Simulation summary

1. gas-phase reaction Ru(EtCp)(dmpd) + H2 → Ru(dmpd)H + EtCpH, dmpd: 2,4-dimethylpentadienyl: r2SCAN-D4//PBE0-D3(BJ) (remark: not checked against measurements; the saddle lies below the separated products; oxidative addition wasn't searched) one-step barrier height in enthalpy at 298 K with respect to the free reactants 171.2 kJ/mol